formula & case & method & remark & result \\
\hline
non-crystalline In–Ga–Zn oxide with [In]:[Ga]:[Zn] = 4:2:3 & O atom (bonded to 3 In and 1 Zn at 1.97 to 2.20 Å), defect-free, quenched sample 1 & HSE06 on r2SCAN geometries & such values missed their lab check; a learned potential made the glass & oxygen-17 quadrupolar coupling C_Q -1.81 MHz \\
amorphous Ga-Zn oxide (Ga:Zn = 2:1) & O atom (of a hydroxyl; neighbours Zn at 1.94 Å (which has 4 O), Zn at 2.03 Å (3 O), Zn at 2.10 Å (4 O); H at 0.984 Å; 0.98 Å from the defect) at interstitial H (charge -1; as a hydroxyl; nearest metals Zn at 2.6 Å, Zn at 2.6 Å, Zn at 2.6 Å, Zn at 2.7 Å and Zn at 2.7 Å) & LAK on r2SCAN geometries & such values missed their lab check; a learned potential made the glass; metals trap two of the electrons, and in HSE06 such forms are almost never as stable as charge +1; includes a lasting rearrangement of the glass & oxygen-17 quadrupolar coupling C_Q -6.09 MHz; electric field gradient asymmetry parameter 0.26 \\
InGaZnO4 (amorphous, low density, 5.53 g/cm³) & O atom (bonded to 3 In and 1 Zn; 2.92 Å from the defect) at interstitial H (charge -1; as H on metal; nearest metals In at 1.8 Å, In at 2.1 Å, Zn at 2.9 Å, In at 3.4 Å and In at 3.5 Å) & LAK on r2SCAN geometries & such values missed their lab check; a learned potential made the glass; usually not the lowest form at this charge & oxygen-17 quadrupolar coupling C_Q 0.98 MHz \\
non-crystalline In–Ga–Zn oxide with [In]:[Ga]:[Zn] = 5:1:6 & O atom (bonded to 1 In, 1 Ga and 1 Zn; 2.92 Å from the defect) at an O vacancy holding two H (charge +2; as one H on metal and a hydroxyl; the missing O was bonded to 2 In and 1 Ga; nearest metals Ga at 1.7 Å, In at 2.1 Å, Zn at 3.2 Å, In at 3.3 Å and Zn at 3.4 Å) & r²SCAN & such values missed their lab check; a learned potential made the glass & oxygen-17 quadrupolar coupling C_Q 4.36 MHz; electric field gradient asymmetry parameter 0.51 \\
a-GaZnO (Ga:Zn = 1:2) & O atom (bonded to 1 Ga and 2 Zn at 1.81 to 1.95 Å) (the higher in coupling of 2 such), defect-free, quenched sample 1 & r²SCAN & such values missed their lab check; a learned potential made the glass & oxygen-17 quadrupolar coupling C_Q 4.72 MHz; electric field gradient asymmetry parameter 0.61 \\
non-crystalline In–Ga–Zn oxide with [In]:[Ga]:[Zn] = 2:2:1 & O atom (bonded to 1 In, 1 Ga and 1 Zn at 1.80 to 2.08 Å), defect-free, quenched sample 8 & r²SCAN & such values missed their lab check; a learned potential made the glass & oxygen-17 quadrupolar coupling C_Q 5.08 MHz; electric field gradient asymmetry parameter 0.59 \\
amorphous In-Ga oxide (In:Ga = 1:5) & O atom (bonded to 3 Ga; 2.93 Å from the defect) at an O vacancy (charge 0; the missing O was bonded to 1 In and 2 Ga; nearest metals In at 1.5 Å, Ga at 1.8 Å, Ga at 2.5 Å, Ga at 3.4 Å and Ga at 3.7 Å) & r²SCAN & such values missed their lab check; a learned potential made the glass & oxygen-17 quadrupolar coupling C_Q 5.13 MHz; electric field gradient asymmetry parameter 0.47 \\
amorphous In-Ga-Zn oxide (In:Ga:Zn = 3:2:1) & O atom (bonded to 1 In and 2 Ga at 1.85 to 2.09 Å), defect-free, quenched sample 1 & HSE06 on r2SCAN geometries & such values missed their lab check; a learned potential made the glass & oxygen-17 quadrupolar coupling C_Q 4.18 MHz \\
amorphous In-Zn oxide (In:Zn = 1:2) & O atom (bonded to 3 In and 1 Zn; 3.44 Å from the defect) at interstitial H (charge +1; as a hydroxyl; nearest metals Zn at 2.4 Å, Zn at 2.6 Å, Zn at 2.6 Å, In at 2.7 Å and Zn at 2.8 Å) & LAK on r2SCAN geometries & such values missed their lab check; a learned potential made the glass & oxygen-17 quadrupolar coupling C_Q 2.17 MHz \\
non-crystalline In–Ga–Zn oxide with [In]:[Ga]:[Zn] = 1:3:2 & O atom (bonded to 2 Ga and 1 Zn at 1.86 to 1.98 Å), defect-free, quenched sample 5 & r2SCAN with semicore states & such values missed their lab check; a learned potential made the glass & oxygen-17 quadrupolar coupling C_Q 5.30 MHz \\
a-InZnO (In:Zn = 2:1) & O atom (bonded to 3 In and 1 Zn; 3.61 Å from the defect) at interstitial H (charge -1; as a hydroxyl; nearest metals Zn at 2.2 Å, In at 2.6 Å, Zn at 2.9 Å, In at 3.1 Å and In at 3.1 Å) & HSE06 on r2SCAN geometries & such values missed their lab check; a learned potential made the glass; the structure isn't a minimum in HSE06; it may ionize in a larger cell; metals trap two of the electrons, and in HSE06 such forms are almost never as stable as charge +1; includes a lasting rearrangement of the glass & oxygen-17 quadrupolar coupling C_Q 1.50 MHz \\
amorphous In-Ga-Zn oxide (In:Ga:Zn = 3:1:1) & O atom (bonded to 2 In and 1 Ga; to 3 In and 1 Ga without the defect; 2.81 Å from the defect) at interstitial H (charge -1; as H on metal; nearest metals In at 2.0 Å, In at 2.0 Å, In at 2.8 Å, In at 2.9 Å and In at 3.0 Å) & r²SCAN & such values missed their lab check; a learned potential made the glass; usually not the lowest form at this charge; includes a lasting rearrangement of the glass & oxygen-17 quadrupolar coupling C_Q -1.66 MHz; electric field gradient asymmetry parameter 0.69 \\
a-InGaO (In:Ga = 1:1) & O atom (bonded to 2 In and 1 Ga; 3.64 Å from the defect) at an O vacancy holding one H (charge -1; as H on metal; the missing O was bonded to 3 In and 1 Ga; nearest metals Ga at 1.7 Å, In at 1.8 Å, In at 2.5 Å, Ga at 3.6 Å and Ga at 3.7 Å) & LAK on r2SCAN geometries & such values missed their lab check; a learned potential made the glass; metals trap two of the electrons, and in HSE06 such forms are almost never as stable as charge +1 & oxygen-17 quadrupolar coupling C_Q 4.68 MHz \\
non-crystalline In–Ga–Zn oxide with [In]:[Ga]:[Zn] = 2:1:3 & O atom (bonded to 2 In and 2 Zn; 2.65 Å from the defect) at an O vacancy (charge 0; the missing O was bonded to 1 In, 2 Ga and 1 Zn; nearest metals Ga at 1.5 Å, In at 1.9 Å, Zn at 2.0 Å, Ga at 2.4 Å and In at 3.2 Å) & LAK on r2SCAN geometries & such values missed their lab check; a learned potential made the glass & oxygen-17 quadrupolar coupling C_Q 3.12 MHz \\
amorphous In-Ga-Zn oxide (In:Ga:Zn = 5:1:3) & O atom (bonded to 3 In at 2.02 to 2.08 Å), defect-free, quenched sample 1 & r²SCAN & such values missed their lab check; a learned potential made the glass & oxygen-17 quadrupolar coupling C_Q 4.93 MHz; electric field gradient asymmetry parameter 0.26 \\
In2O3 in the amorphous phase & O atom (bonded to 3 In; 2.44 Å from the defect) at an O vacancy holding one H (charge +1; as H on metal; the missing O was bonded to 4 In; nearest metals In at 2.2 Å, In at 2.2 Å, In at 2.4 Å, In at 2.6 Å and In at 3.6 Å) & r²SCAN & such values missed their lab check; a learned potential made the glass; includes a lasting rearrangement of the glass & oxygen-17 quadrupolar coupling C_Q 6.11 MHz; electric field gradient asymmetry parameter 0.22 \\
non-crystalline In–Ga–Zn oxide with [In]:[Ga]:[Zn] = 1:4:1 & O atom (bonded to 3 Ga; 2.79 Å from the defect) at an O vacancy (charge 0; the missing O was bonded to 3 Ga; nearest metals Ga at 1.4 Å, Ga at 1.6 Å, Ga at 2.1 Å, Ga at 2.8 Å and Ga at 3.4 Å) & r²SCAN & such values missed their lab check; a learned potential made the glass & oxygen-17 quadrupolar coupling C_Q 6.10 MHz; electric field gradient asymmetry parameter 0.16 \\
a-GaZnO (Ga:Zn = 5:1) & O atom (bonded to 2 Ga and 1 Zn; 3.01 Å from the defect) at an O vacancy (charge +2; the missing O was bonded to 2 Ga and 2 Zn; nearest metals Ga at 2.2 Å, Ga at 2.4 Å, Zn at 2.5 Å, Zn at 2.7 Å and Ga at 3.0 Å) & HSE06 on r2SCAN geometries & such values missed their lab check; a learned potential made the glass; includes a lasting rearrangement of the glass & oxygen-17 quadrupolar coupling C_Q -5.61 MHz \\
non-crystalline In–Ga–Zn oxide with [In]:[Ga]:[Zn] = 3:1:2 & O atom (bonded to 2 In, 1 Ga and 1 Zn; 2.86 Å from the defect) at an O vacancy holding two H (charge 0; as two H on metals; the missing O was bonded to 2 In and 1 Ga; nearest metals In at 1.8 Å, Ga at 2.1 Å, In at 2.4 Å, Ga at 3.1 Å and Zn at 3.4 Å) & HSE06 on r2SCAN geometries & such values missed their lab check; a learned potential made the glass; includes a lasting rearrangement of the glass & oxygen-17 quadrupolar coupling C_Q 3.29 MHz \\
non-crystalline In–Ga–Zn oxide with [In]:[Ga]:[Zn] = 2:1:1 & O atom (bonded to 2 In and 2 Ga at 1.99 to 2.21 Å), defect-free, quenched sample 4 & r2SCAN with semicore states & such values missed their lab check; a learned potential made the glass & oxygen-17 quadrupolar coupling C_Q -1.38 MHz \\
non-crystalline In–Ga–Zn oxide with [In]:[Ga]:[Zn] = 1:1:2 & O atom (bonded to 2 Ga and 2 Zn; 3.11 Å from the defect) at interstitial H (charge -1; as a hydroxyl; nearest metals Zn at 2.4 Å, Ga at 2.6 Å, Ga at 2.7 Å, Zn at 3.0 Å and Ga at 3.0 Å) & LAK on r2SCAN geometries & such values missed their lab check; a learned potential made the glass; metals trap two of the electrons, and in HSE06 such forms are almost never as stable as charge +1 & oxygen-17 quadrupolar coupling C_Q 1.82 MHz \\
non-crystalline In–Ga–Zn oxide with [In]:[Ga]:[Zn] = 2:3:1 & O atom (bonded to 2 In and 1 Ga; 2.75 Å from the defect) at an O vacancy holding one H (charge +1; as H on metal; the missing O was bonded to 1 In and 2 Ga; nearest metals Ga at 1.8 Å, In at 2.2 Å, Ga at 2.9 Å, Ga at 3.4 Å and Ga at 3.6 Å) & LAK on r2SCAN geometries & such values missed their lab check; a learned potential made the glass; includes a lasting rearrangement of the glass & oxygen-17 quadrupolar coupling C_Q 5.20 MHz \\
amorphous In-Zn oxide (In:Zn = 1:1) & O atom (bonded to 1 In and 3 Zn at 1.93 to 2.22 Å), defect-free, quenched sample 3 & LAK on r2SCAN geometries & such values missed their lab check; a learned potential made the glass & oxygen-17 quadrupolar coupling C_Q -1.41 MHz \\
a-GaZnO (Ga:Zn = 1:1) & O atom (bonded to 1 Ga and 2 Zn; 3.68 Å from the defect) at an O vacancy (charge +2; the missing O was bonded to 1 Ga and 2 Zn; nearest metals Ga at 1.8 Å, Zn at 2.1 Å, Zn at 2.2 Å, Ga at 3.2 Å and Zn at 3.5 Å) & LAK on r2SCAN geometries & such values missed their lab check; a learned potential made the glass & oxygen-17 quadrupolar coupling C_Q 3.98 MHz \\